Computed values

Crystal, Space group, Theory, Remark, Result
HfPt2Se5Te, #8, rVV10, without LO-TO splitting, ω_max(Γ) 229 1/cm
sodium triniobate, #15, MACE-MPA-0 (machine-learned potential), -, minimum optical phonon frequency ω_min at the Γ point (imaginary modes negative) 65.57 1/cm
Rb2SnHg2Te4, C2/m, GGA-PBEsol, -, Debye temperature from elastic constants 134.5 K
WRu2Zn, P4/mmm, PET-OMat-S (machine-learned potential), -, minimum optical phonon frequency ω_min at the Γ point (imaginary modes negative) 90.58 1/cm